When the reaction hfac* → CHC(CF3)O* + CF3CO* on Ru(0001) (hfac: hexafluoroacetylacetonate) is calculated with harmonic transition-state theory on rev-vdW-DF2 (remark: this method missed its lab check on barriers), the log10 k_fwd (s⁻¹) at 200 °C is 6.6, the log10 k_fwd (s⁻¹) at 300 °C is 7.8, the log10 k_fwd (s⁻¹) at 400 °C is 8.7 and the log10 of the reverse rate constant in s⁻¹ at 300 °C, per site at unit coverages is 6.4.